Computed values

antiperovskite Mn4N, Ag-for-Mn substitution (12-fold site), 1 in 32 by HSE03 → density of states within about 0.4 eV of the Fermi level 0.521 states/eV per atom, spin polarisation near the Fermi level -83.39 %, net spin moment of the cell 119.3 μB, largest spin moment on one atom 4.241 μB
barium yttrium palladium oxide (Ba2YPdO6) in Fm-3m by optB86b-vdW → density of states within about 0.4 eV of the Fermi level 0.779 states/eV per atom